PBE0-D3(BJ)/SMD//B3LYP-D4 run on Si–C bond cleavage in the low-k organosilicate cluster model Si(OH)F2–CH3 by two HF molecules in aqueous solution, with 3 extra water molecules treated explicitly, 1 mol L⁻¹ preassembled etchant, via an associative pathway (remark: this method missed its lab check) finished: Gibbs energy change ΔG for forming the prereaction complex from the separated reactants at 25 °C = 24.4 kJ mol⁻¹, G(adduct intermediate) − G(separated reactants) at 25 °C = 58.8 kJ mol⁻¹, ΔG(25 °C) for separated reactants → TS2 (3 H transfers accompanying Si–C cleavage) = 150.0 kJ mol⁻¹, G(product complex) − G(separated reactants) at 25 °C = -77.8 kJ mol⁻¹
transition-state theory on HSE06-D3(BJ)//r²SCAN+rVV10 run on α-cristobalite SiO2(101) with 4.9 single silanols per nm², reaction O-SiH2(NEt2)* + NH2 → O-SiH2(NEtCHMe)* + NH3 (hydrogen abstraction by a radical; following O-H* + SiH2(NEt2)2 → O-SiH2(NEt2)* + HNEt2; the grafted Si is bonded to one O of the surface), 1.63 nm² cell (remark: not checked against measurements; depends by tenths of an eV on whether the radical is hydrogen-bonded; depends on whether the radical takes a hydrogen bond) finished: log10 surface reaction rate constant (s⁻¹, from the adsorbed state, 300 °C) = 10.6, log10 surface reaction rate constant (s⁻¹, from the adsorbed state, 400 °C) = 11.0
LC-ωPBE-D3(BJ)/SMD//B3LYP-D4 run on the aqueous cleavage of the Si-O bond of Si(OH)3-OC(O)CH3 (a cluster model of deposited SiO2) by water (helped by H3PO4), 3 further explicit waters, etchant at 1 mol/L, associative path (remark: this method missed its lab check; in ωB97M-V/SMD it lies below a neighboring minimum, so is no barrier from that side) finished: free energy of the hydrogen-transfer transition state TS2 with respect to the isolated reactants at 25 °C = 30.5 kJ mol⁻¹
r²SCAN+rVV10 run on amorphous-phase Si4O5N2, reaction Si-N + HCl → Si-Cl + H-N of one molecule with one Si-N bond, at the bond with the lowest TS energy found (remark: barely checked against measurements; a learned potential made the glass; probably about 0.2 eV too low, to judge by coupled cluster on molecules; the attacked bond doesn't fully break) finished: E_TS − E(lowest state of the molecule beside the bond) = 0.04 eV
optB88-vdW on rev-vdW-DF2 geometries run on bare β-Ga2O3(010), ordered monolayer of the sulfonic acid C6H6O3S (R-SO3H → RSO3* + H*, R = phenyl, H* on a surface anion) (remark: this kind of calculation missed its lab check) finished: surface coverage that minimizes the energy per molecule (out of 1.46, 2.91 and 4.37) = 1.46 molecules/nm²
a mean-field microkinetic model on RPBE//rev-vdW-DF2 (worse than guessing on published processes) run on Mo5Si3-on-Mo5Si3(110) thermal ALD (Si-terminated starting surface, MoBr4 pulse then SiH3CH3 pulse), doses: 10 Pa for 2 s then 100 Pa for 10 s, with 5 s purges (remark: this model missed its lab check; growth from the precursor alone may be false; some by-products' volatility is assumed; saturation is unsure, as dense layers rebuild the surface; no growth of Mo5Si3, with solid C favoured; that may be false, as this functional puts deposition too far uphill; not yet steady) finished: net Mo growth per cycle at 400 °C = 0.00 atoms/nm², net Si growth per cycle at 400 °C = 0.0062 atoms/nm²
LAK on r²SCAN geometries run on In-Ga-Zn oxide (amorphous, 3:1:1 metal atomic ratio), Ga atom (neighbours O at 1.88, 1.96, 1.96 and 2.01 Å; H at 1.66 Å; nearest metal In at 2.95 Å; 1.66 Å from the defect) at an O vacancy with one H 2.8 Å away (charge -1; as H on metal; the missing O was bonded to 3 In and 1 Ga; the metals nearest to the vacant site are Ga at 1.4 Å, In at 2.0 Å, In at 2.5 Å, In at 3.6 Å and Ga at 3.9 Å) (remark: such values missed their lab check; a learned potential made the glass; metals trap two of the electrons, and in HSE06 such forms are almost never as stable as charge +1) finished: quadrupole interaction constant C_Q of the ⁷¹Ga nucleus = 14.3 MHz, asymmetry η_Q of the quadrupole coupling tensor = 0.29
r²SCAN+rVV10 run on atomic N adsorbed on fluorinated bixbyite Y2O3(111), with 9.3 F per nm², surface coverage 0.52 /nm² (remark: one of several forms of this termination; a bond of the surface opens) finished: adsorbate charge state from Bader charge analysis (net charge, electron gain negative) = -0.71 e, shift in the local vacuum level above the surface upon adsorption = 0.07 eV, magnitude of the net Hirshfeld spin moment on the adsorbate = 0.50 μ_B
HSE06 (relaxed in HSE06) run on interstitial H in amorphous In-Ga-Sn-Zn oxide (In:Ga:Sn:Zn = 2:1:1:2) (remark: a learned potential made the glass; not checked against measurements; some of its traps are shallow in r2SCAN, and may ionise in a larger cell) finished: s.d. over sites of ΔE(hydride → OH next to two trapped electrons) for q = -1 = 0.41 eV
r²SCAN run on 3C-SiC, antisite C on the Si sublattice paired with H at an interstitial site (C_Si–H_i), 3C polytype, charge 0, C3v symmetry, local vibrational mode: the 3rd highest of 5, mostly of atoms other than the defect's H and C, degenerate, in a phonon gap (remark: its lab check passed, but had no case like this) finished: harmonic vibrational wavenumber = 723 cm-1
r²SCAN+rVV10 run on amorphous ZrF4 model, reaction ZrI* + 3 F* → Zr vacancy + ZrF3I(g) at a top Zr atom (originally bonded to 6 F), lateral cell area of 1.39 nm² (remark: not checked against measurements; one site of one small amorphous model) finished: energy change on desorption of the etch product = 2.91 eV
r²SCAN+rVV10 run on a single Cu adatom at a close-packed step of V(110) (remark: this method missed its lab check on barriers) finished: ledge diffusion barrier, hopping at the foot of the step = 0.242 eV
DD-PBE0 on HSE06 geometries run on β-Si3N4, Ge on the Si site paired with P on the Si site (Ge_Si–P_Si), charge 0, spin 1/2, about C1 symmetry, nucleus: P with 4 N at 1.57 to 1.67 Å, part of the defect, 3.07 Å from the atom with the most spin (remark: this charge is never the stable one; the isotropic part lacks core polarization) finished: isotropic ³¹P hyperfine coupling constant = 159 MHz, ³¹P anisotropic hyperfine coupling constant b (A∥ = a + 2b) = 18.0 MHz
HSE06+D3(BJ) run on near-interfacial O_i defect in the a-HfO2/single-layer MoS2 heterostructure, charge-dependent bonding (+1: 1 Hf + 1 O, -2: 3 Hf), 5.5 Å within a-HfO2 from interface 1 (remark: one site in one model; shallow levels aren't counted; includes a wider rearrangement of the stack; the defect moves or rebonds away from this site; its depth differs with its charge) finished: stable defect charge at E_F = E_V of 1L-MoS2 = 0.00 e, thermodynamically stable charge state q at E_F = E_c of monolayer MoS2 = -2 e
r²SCAN with a full core hole run on low-density a-InGaZnO4 model with ρ = 5.24 g·cm⁻³, O atom (neighbours Zn at 1.91 Å (which has 3 O), Ga at 1.91 Å (3 O), Zn at 1.92 Å (4 O), Zn at 2.11 Å (4 O); 2.74 Å from the defect) at an O vacancy (charge 0; the missing O was bonded to 1 In, 1 Ga and 1 Zn; nearest metals In at 1.4 Å, Ga at 1.4 Å, Zn at 2.6 Å, Zn at 3.4 Å and Zn at 3.5 Å), convolved with a 1 eV broadening function, energies calibrated on the observed peak of ZnO (remark: such values missed their lab check; a learned potential made the glass) finished: O K-edge onset energy (σ = 0.25 Mb) = 532.30 eV, E_centroid (O K-edge XAS, 528–548 eV) = 538.80 eV, energy of the 1st of 4 peaks in the oxygen K-edge X-ray absorption spectrum = 535.2 eV, position of the 2nd of 4 oxygen K-edge absorption peaks = 537.2 eV, O K-edge XAS peak energy E_peak (3rd of 4) = 541.8 eV, oxygen K-edge absorption peak energy (4th of 4 peaks) = 545.2 eV
ωB97M-V//ωB97X-D3(BJ) run on the gas-phase ligand exchange Ru(C2H5)Cp(CO)2 + SiH2I2 → RuCpI(CO)2 + SiH2ICH2CH3 (remark: not checked against measurements) finished: Δ_rH(298 K) = -78.1 kJ mol⁻¹, reaction free energy ΔG at 100 °C and 1 bar = -82.0 kJ mol⁻¹, reaction free energy ΔG at 200 °C and 1 bar = -82.8 kJ mol⁻¹, reaction free energy ΔG at 300 °C and 1 bar = -83.6 kJ mol⁻¹, reaction free energy ΔG at 400 °C and 1 bar = -84.4 kJ mol⁻¹